[SOGGA11-X] InAl5As4Sb2 (No. 156): calculated minimum direct band gap = 1.821 eV
[DD-RSH-CAM] BaInSiH (No. 156), with the lattice vectors of BaInGeH: calculated minimum direct band gap = 1.069 eV
[DFT (r2SCAN)] chalcopyrite-type ZnGeP2, under biaxial strain of +3.6% in the (001) plane, other dimensions fixed: calculated minimum direct band gap = 1.278 eV [expt.: unstrained ZnGeP2 (chalcopyrite, I-42d): smallest direct gap 2.37 eV (298 K)]
[hybrid DFT (HSE06)] BaZnSi2N4 (No. 82): calculated minimum direct band gap = 1.849 eV
[DFT-PBEsol] Ge2SiN4 (No. 227): calculated minimum direct band gap = 1.655 eV
[GW (G0W0 from HSE06)] CaSbO2Cl (No. 11), under biaxial strain of -2% in the (001) plane: calculated minimum direct band gap = 5.899 eV
[hybrid DFT (HSE06)] ordered In0.5Ga0.5S (No. 31), -1.6% [010] uniaxial strain: calculated minimum direct band gap = 2.938 eV
[hybrid DFT (HSE06)] ZnSeF (No. 5): calculated minimum direct band gap = 2.975 eV